Simulation summary

Re2Si [I4/mmm] by PET-OMAD-S (machine-learned potential) => formation energy -0.28 eV/atom
AgLi₂Sb [Fm3̄m] by RPBE => formation energy -0.42 eV/atom